Relaxed structures from a DFT study of CH adsorbed on Si-terminated tetragonal WSi2(112) precovered with 12.1 O per nm²

They can include metastable forms and reference structures, such as a clean host or a free molecule. Learned potentials proposed many of the starting structures, and made any amorphous part.

A slab (CHO15Si60W24), relaxed in rev-vdW-DF2 with the first 48 atoms held:
101
Lattice="12.8777 0 0 -3.2607 9.6582 0 0 0 22.5" pbc="T T F"
Si 3.079 3.092 6
Si 9.518 3.092 6
Si -0.154 6.311 6
Si 6.285 6.311 6
Si 3.051 9.531 6
Si 9.49 9.531 6
Si 5.51 2.3 6.67
Si 11.949 2.3 6.67
Si 2.276 5.519 6.67
Si 8.715 5.519 6.67
Si -0.957 8.739 6.67
Si 5.482 8.739 6.67
W 1.479 1.485 7.322
W 7.918 1.485 7.322
W 4.685 4.705 7.322
W 11.124 4.705 7.322
W 1.451 7.924 7.322
W 7.89 7.924 7.322
Si 3.887 0.671 7.973
Si 10.326 0.671 7.973
Si 0.654 3.89 7.973
Si 7.093 3.89 7.973
Si 3.86 7.109 7.973
Si 10.299 7.109 7.973
Si 3.085 3.098 8.643
Si 9.524 3.098 8.643
Si -0.148 6.317 8.643
Si 6.29 6.317 8.643
Si 3.057 9.537 8.643
Si 9.496 9.537 8.643
W 5.493 2.283 9.294
W 11.932 2.283 9.294
W 2.26 5.503 9.294
W 8.699 5.503 9.294
W -0.973 8.722 9.294
W 5.465 8.722 9.294
Si 1.462 1.468 9.946
Si 7.901 1.468 9.946
Si 4.668 4.688 9.946
Si 11.107 4.688 9.946
Si 1.435 7.907 9.946
Si 7.874 7.907 9.946
Si 3.893 0.676 10.616
Si 10.332 0.676 10.616
Si 0.66 3.896 10.616
Si 7.099 3.896 10.616
Si 3.866 7.115 10.616
Si 10.304 7.115 10.616
W 9.525 3.078 11.197
W -0.16 6.299 11.18
W 6.296 6.327 11.243
W 3.062 9.53 11.187
W 9.481 9.545 11.228
W 3.104 3.12 11.308
Si 5.579 2.285 11.94
Si 2.147 5.484 12.045
Si 8.726 5.527 11.996
Si -0.976 8.775 11.999
Si 11.857 2.241 12.08
Si 5.369 8.682 12.053
Si 11.244 4.713 12.545
Si 8.065 7.889 12.521
Si 1.484 7.968 12.521
Si 1.596 1.5 12.625
Si 8.053 1.513 12.569
Si 4.774 4.841 12.684
W 3.987 0.668 13.088
W 10.424 7.082 13.134
W 0.634 3.803 13.244
W 7.208 3.944 13.185
W 3.691 7.114 13.202
W 10.296 0.557 13.262
Si 3.761 2.883 14.068
O 9.17 3.877 14.489
O -0.57 7.119 14.47
O 5.848 0.615 14.61
Si 12.101 2.203 14.697
O 2.486 3.809 14.749
Si 2.403 5.53 14.688
Si -2.796 8.907 14.722
O 6.331 9.151 14.781
O 12.262 0.5 14.866
Si 6.661 2.052 14.852
C 5.444 3.429 14.863
Si -0.056 8.732 14.919
Si 9.46 2.274 14.97
Si 9.863 5.423 14.978
Si -0.213 5.507 14.991
Si 7.169 5.757 14.984
Si 5.195 7.96 15.055
Si 2.756 8.615 15.107
H 5.329 4.109 15.719
O 6.121 6.734 15.739
O -1.49 9.22 15.685
O 8.02 1.947 15.805
O 10.876 2.451 15.837
O 1.206 5.761 15.847
O -1.625 5.229 15.871
O 8.529 5.846 15.912
O 1.275 8.509 15.891
O 4.06 8.568 16.15

A slab (CHO15Si60W24), relaxed in rev-vdW-DF2 with the first 48 atoms held:
101
Lattice="12.8777 0 0 -3.2607 9.6582 0 0 0 22.5" pbc="T T F"
Si 3.079 3.092 6
Si 9.518 3.092 6
Si -0.154 6.311 6
Si 6.285 6.311 6
Si 3.051 9.531 6
Si 9.49 9.531 6
Si 5.51 2.3 6.67
Si 11.949 2.3 6.67
Si 2.276 5.519 6.67
Si 8.715 5.519 6.67
Si -0.957 8.739 6.67
Si 5.482 8.739 6.67
W 1.479 1.485 7.322
W 7.918 1.485 7.322
W 4.685 4.705 7.322
W 11.124 4.705 7.322
W 1.451 7.924 7.322
W 7.89 7.924 7.322
Si 3.887 0.671 7.973
Si 10.326 0.671 7.973
Si 0.654 3.89 7.973
Si 7.093 3.89 7.973
Si 3.86 7.109 7.973
Si 10.299 7.109 7.973
Si 3.085 3.098 8.643
Si 9.524 3.098 8.643
Si -0.148 6.317 8.643
Si 6.29 6.317 8.643
Si 3.057 9.537 8.643
Si 9.496 9.537 8.643
W 5.493 2.283 9.294
W 11.932 2.283 9.294
W 2.26 5.503 9.294
W 8.699 5.503 9.294
W -0.973 8.722 9.294
W 5.465 8.722 9.294
Si 1.462 1.468 9.946
Si 7.901 1.468 9.946
Si 4.668 4.688 9.946
Si 11.107 4.688 9.946
Si 1.435 7.907 9.946
Si 7.874 7.907 9.946
Si 3.893 0.676 10.616
Si 10.332 0.676 10.616
Si 0.66 3.896 10.616
Si 7.099 3.896 10.616
Si 3.866 7.115 10.616
Si 10.304 7.115 10.616
W 9.513 3.093 11.197
W -0.145 6.303 11.176
W 3.065 9.515 11.184
W 3.082 3.125 11.311
W 6.287 6.324 11.26
W 9.486 9.537 11.27
Si 5.555 2.279 11.898
Si 8.788 5.533 11.973
Si -0.942 8.748 11.986
Si 5.383 8.668 12.048
Si 11.827 2.271 12.055
Si 2.151 5.498 12.073
Si 7.962 1.542 12.547
Si 1.57 7.941 12.534
Si 1.643 1.422 12.553
Si 11.251 4.747 12.566
Si 4.779 4.713 12.734
Si 7.997 8.034 12.727
W 4.005 0.638 13.095
W 7.196 3.965 13.099
W 10.164 0.692 13.189
W 10.45 7.135 13.16
W 0.605 3.786 13.277
W 3.82 7.031 13.259
Si 3.645 2.85 14.039
Si 7.154 6.207 14.25
O -0.514 7.099 14.433
O 5.786 0.698 14.555
C 5.339 3.624 14.63
O 9.089 3.92 14.57
Si 2.311 5.492 14.71
Si 5.606 8.762 14.695
Si 6.528 2.184 14.755
O -0.063 2.671 14.772
O 2.457 3.787 14.808
O 5.759 7.045 14.796
Si 9.705 5.491 14.939
Si -0.339 5.507 15.001
Si 0.127 8.661 14.963
Si 2.95 8.704 14.998
Si 11.674 1.488 15.062
Si 9.29 2.278 15.052
Si -2.616 8.791 15.093
H 5.247 4.319 15.476
O 8.248 6.14 15.543
O 12.523 0.227 15.76
O 7.781 2.109 15.816
O 4.377 8.995 15.829
O -1.774 5.252 15.856
O 1.088 5.691 15.859
O 1.528 8.439 15.853
O -1.201 9.018 15.917
O 10.554 2.167 16.13

A slab (CHO15Si60W24), relaxed in rev-vdW-DF2 with the first 48 atoms held:
101
Lattice="12.8777 0 0 -3.2607 9.6582 0 0 0 22.5" pbc="T T F"
Si 3.079 3.092 6
Si 9.518 3.092 6
Si -0.154 6.311 6
Si 6.285 6.311 6
Si 3.051 9.531 6
Si 9.49 9.531 6
Si 5.51 2.3 6.67
Si 11.949 2.3 6.67
Si 2.276 5.519 6.67
Si 8.715 5.519 6.67
Si -0.957 8.739 6.67
Si 5.482 8.739 6.67
W 1.479 1.485 7.322
W 7.918 1.485 7.322
W 4.685 4.705 7.322
W 11.124 4.705 7.322
W 1.451 7.924 7.322
W 7.89 7.924 7.322
Si 3.887 0.671 7.973
Si 10.326 0.671 7.973
Si 0.654 3.89 7.973
Si 7.093 3.89 7.973
Si 3.86 7.109 7.973
Si 10.299 7.109 7.973
Si 3.085 3.098 8.643
Si 9.524 3.098 8.643
Si -0.148 6.317 8.643
Si 6.29 6.317 8.643
Si 3.057 9.537 8.643
Si 9.496 9.537 8.643
W 5.493 2.283 9.294
W 11.932 2.283 9.294
W 2.26 5.503 9.294
W 8.699 5.503 9.294
W -0.973 8.722 9.294
W 5.465 8.722 9.294
Si 1.462 1.468 9.946
Si 7.901 1.468 9.946
Si 4.668 4.688 9.946
Si 11.107 4.688 9.946
Si 1.435 7.907 9.946
Si 7.874 7.907 9.946
Si 3.893 0.676 10.616
Si 10.332 0.676 10.616
Si 0.66 3.896 10.616
Si 7.099 3.896 10.616
Si 3.866 7.115 10.616
Si 10.304 7.115 10.616
W 3.067 3.091 11.236
W 9.519 3.103 11.2
W -0.137 6.306 11.183
W 6.291 6.312 11.215
W 3.052 9.523 11.187
W 9.503 9.557 11.24
Si 5.495 2.341 12.019
Si 2.209 5.474 12.047
Si -0.951 8.749 12.022
Si 11.834 2.255 12.088
Si 8.705 5.599 12.055
Si 5.389 8.652 12.051
Si 7.957 1.533 12.536
Si 1.581 7.933 12.541
Si 1.631 1.446 12.602
Si 4.818 4.741 12.584
Si 11.266 4.719 12.555
Si 8.052 8.031 12.649
W 4.017 0.642 13.145
W 7.204 3.902 13.125
W 10.164 0.644 13.177
W 3.846 7.015 13.239
W 10.458 7.096 13.173
W 0.685 3.788 13.267
O 5.919 0.664 14.491
O -0.458 7.04 14.454
O 9.161 3.854 14.562
C 0.223 2.463 14.717
Si 3.726 2.492 14.707
Si 2.401 5.466 14.696
Si 6.977 5.738 14.722
Si 5.654 8.695 14.686
O 2.675 3.778 14.822
O 5.855 6.981 14.841
Si 6.468 2.263 14.928
Si -0.25 5.435 15.008
Si 9.761 5.427 14.955
Si 0.163 8.608 14.974
Si 3.004 8.702 14.99
Si 11.662 1.273 15.071
Si 9.299 2.213 15.072
Si -2.615 8.647 15.136
H 0.934 2.422 15.567
O 5.032 2.787 15.678
O 8.303 6.003 15.686
O -1.699 5.187 15.845
O 4.441 8.928 15.834
O 9.186 9.644 15.835
O 7.816 2.068 15.874
O 1.186 5.635 15.862
O 1.577 8.426 15.85
O -1.186 8.961 15.915
O 10.594 2.071 16.122

A slab (CHO15Si60W24), relaxed in rev-vdW-DF2 with the first 48 atoms held:
101
Lattice="12.8777 0 0 -3.2607 9.6582 0 0 0 22.5" pbc="T T F"
Si 3.079 3.092 6
Si 9.518 3.092 6
Si -0.154 6.311 6
Si 6.285 6.311 6
Si 3.051 9.531 6
Si 9.49 9.531 6
Si 5.51 2.3 6.67
Si 11.949 2.3 6.67
Si 2.276 5.519 6.67
Si 8.715 5.519 6.67
Si -0.957 8.739 6.67
Si 5.482 8.739 6.67
W 1.479 1.485 7.322
W 7.918 1.485 7.322
W 4.685 4.705 7.322
W 11.124 4.705 7.322
W 1.451 7.924 7.322
W 7.89 7.924 7.322
Si 3.887 0.671 7.973
Si 10.326 0.671 7.973
Si 0.654 3.89 7.973
Si 7.093 3.89 7.973
Si 3.86 7.109 7.973
Si 10.299 7.109 7.973
Si 3.085 3.098 8.643
Si 9.524 3.098 8.643
Si -0.148 6.317 8.643
Si 6.29 6.317 8.643
Si 3.057 9.537 8.643
Si 9.496 9.537 8.643
W 5.493 2.283 9.294
W 11.932 2.283 9.294
W 2.26 5.503 9.294
W 8.699 5.503 9.294
W -0.973 8.722 9.294
W 5.465 8.722 9.294
Si 1.462 1.468 9.946
Si 7.901 1.468 9.946
Si 4.668 4.688 9.946
Si 11.107 4.688 9.946
Si 1.435 7.907 9.946
Si 7.874 7.907 9.946
Si 3.893 0.676 10.616
Si 10.332 0.676 10.616
Si 0.66 3.896 10.616
Si 7.099 3.896 10.616
Si 3.866 7.115 10.616
Si 10.304 7.115 10.616
W 3.086 3.096 11.234
W 9.519 3.096 11.188
W -0.165 6.317 11.202
W 3.05 9.524 11.179
W 9.489 9.524 11.241
W 6.308 6.329 11.282
Si 8.763 5.512 11.932
Si 5.37 8.761 11.925
Si 5.509 2.322 12.042
Si -0.965 8.809 12.049
Si 11.847 2.19 12.073
Si 2.172 5.45 12.056
Si 7.998 1.547 12.509
Si 4.758 4.676 12.544
Si 11.228 4.719 12.513
Si 1.546 7.984 12.549
Si 1.643 1.577 12.669
Si 8.073 7.9 12.73
W 10.214 0.55 13.208
W 4.029 0.676 13.199
W 0.543 3.847 13.21
W 7.188 3.919 13.182
W 3.855 7.067 13.197
W 10.449 7.105 13.171
Si 6.225 6.513 13.873
C 7.142 8.167 14.425
O 5.993 0.587 14.486
Si 5.341 8.73 14.546
O 9.083 3.873 14.563
O -0.487 7.036 14.563
O 6.898 5.282 14.709
Si -2.525 9.005 14.749
Si -0.554 2.275 14.788
Si 9.88 5.333 14.764
O 3.137 5.978 14.787
O 12.604 0.619 15.001
Si 6.641 2.127 14.985
Si 9.455 2.208 14.952
Si 0.135 8.609 14.985
Si 2.922 8.631 15.034
Si 3.917 2.347 15.1
Si 2.099 4.734 15.072
Si -0.286 5.397 15.079
H 7.75 8.136 15.336
O 10.933 2.384 15.727
O 2.963 3.482 15.757
O 11.107 5.149 15.847
O -1.256 9.141 15.803
O 8.056 1.951 15.854
O 5.339 2.558 15.928
O 1.521 8.356 15.895
O 4.367 8.802 15.918
O 0.958 5.318 16.171

A slab (O15Si60W24), relaxed in rev-vdW-DF2 with the first 48 atoms held:
99
Lattice="12.8777 0 0 -3.2607 9.6582 0 0 0 22.5" pbc="T T F"
Si 3.079 3.092 6
Si 9.518 3.092 6
Si -0.154 6.311 6
Si 6.285 6.311 6
Si 3.051 9.531 6
Si 9.49 9.531 6
Si 5.51 2.3 6.67
Si 11.949 2.3 6.67
Si 2.276 5.519 6.67
Si 8.715 5.519 6.67
Si -0.957 8.739 6.67
Si 5.482 8.739 6.67
W 1.479 1.485 7.322
W 7.918 1.485 7.322
W 4.685 4.705 7.322
W 11.124 4.705 7.322
W 1.451 7.924 7.322
W 7.89 7.924 7.322
Si 3.887 0.671 7.973
Si 10.326 0.671 7.973
Si 0.654 3.89 7.973
Si 7.093 3.89 7.973
Si 3.86 7.109 7.973
Si 10.299 7.109 7.973
Si 3.085 3.098 8.643
Si 9.524 3.098 8.643
Si -0.148 6.317 8.643
Si 6.29 6.317 8.643
Si 3.057 9.537 8.643
Si 9.496 9.537 8.643
W 5.493 2.283 9.294
W 11.932 2.283 9.294
W 2.26 5.503 9.294
W 8.699 5.503 9.294
W -0.973 8.722 9.294
W 5.465 8.722 9.294
Si 1.462 1.468 9.946
Si 7.901 1.468 9.946
Si 4.668 4.688 9.946
Si 11.107 4.688 9.946
Si 1.435 7.907 9.946
Si 7.874 7.907 9.946
Si 3.893 0.676 10.616
Si 10.332 0.676 10.616
Si 0.66 3.896 10.616
Si 7.099 3.896 10.616
Si 3.866 7.115 10.616
Si 10.304 7.115 10.616
W 3.095 3.09 11.204
W 9.523 3.098 11.207
W -0.148 6.309 11.187
W 6.284 6.317 11.223
W 3.053 9.518 11.19
W 9.486 9.543 11.228
Si 5.49 2.329 12.003
Si 2.204 5.476 11.999
Si 5.385 8.647 12.043
Si -0.99 8.788 12.02
Si 11.866 2.249 12.139
Si 8.705 5.59 12.056
Si 7.947 1.54 12.528
Si 1.558 7.933 12.54
Si 1.586 1.527 12.579
Si 4.802 4.732 12.577
Si 11.254 4.73 12.56
Si 8.03 8.031 12.643
W 3.982 0.643 13.127
W 7.183 3.903 13.125
W 10.147 0.649 13.23
W 0.715 3.872 13.175
W 10.431 7.124 13.19
W 3.82 7.008 13.257
O 5.845 0.685 14.499
O -0.507 7.057 14.472
Si 3.579 2.488 14.637
O 9.146 3.851 14.619
Si 5.528 8.657 14.611
Si 2.301 5.453 14.699
Si 6.952 5.743 14.715
O 2.411 3.696 14.765
Si 6.343 2.304 14.9
O 5.825 6.976 14.864
Si -0.281 5.444 15.013
Si 9.735 5.442 14.971
Si 0.143 8.618 14.965
Si 2.956 8.726 14.992
Si 9.163 2.227 15.111
Si -2.606 8.703 15.152
Si 11.243 0.881 15.308
O 4.88 2.844 15.602
O 8.271 6.014 15.69
O 4.399 8.964 15.826
O 7.674 2.11 15.885
O -1.73 5.186 15.864
O 1.13 5.656 15.909
O 1.544 8.435 15.859
O -1.185 9.005 15.928
O 12.508 0.08 15.97
O 10.388 1.904 16.286
